First-principles data

[RPBE on rescaled r²SCAN geometries] WC in P6̄m2, unsupported 1.85-nm-thick nanosheet with (0001) faces, made, thickness 13 atomic layers, two W-terminated surfaces, T = 300 K, I ∥ [112̄0] (remark: not checked against measurements): ballistic electrical conductance per unit transverse length = 8.14 G₀/nm, ballistic conductance per unit cross-sectional area = 0.339 ×10¹⁵ S/m², specific ballistic conductance (G/A) divided by its bulk value = 1.23, conductivity normalised by its bulk value at the same constant τ = 1.26